Calculated properties

PBEsol predicts that Sr2Ca2MgCdAs2Sb2 in Cm (remark: doubtful) has a conduction-band effective mass of 0.14 m_0.